First-principles data

Q: What does r2SCAN+rVV10 give for a regular Si-O bond near the interface of amorphous Al2O3 on amorphous SiO2 (0.4 Å into the amorphous Al2O3 from interface 1, total charge 0, reaction: Si-O + H2O → Si-OH + H-O) (remark: one path at one site in one model; not checked against measurements)?
A: The EIS relative to neutral site + H2O(g) is -1.05 eV, the TS energy referenced to the separated reactants, neutral site and gas-phase H2O is 1.58 eV and the final-state energy, EFS, with the bare neutral site and H2O in the gas phase as the energy zero is -0.26 eV.

Task: estimate the HISS result for near-interface O vacancy in GeO2/Ge(001) (2.1 Å into the amorphous GeO2 from interface 1, total charge 0, reaction: Ge-Ge + H2O → Ge-OH + H-Ge) (remark: one path at one site in one model; not checked against measurements).
Answer: EIS relative to neutral site + H2O(g) 0.15 eV and final-state energy, EFS, with the bare neutral site and H2O in the gas phase as the energy zero 1.00 eV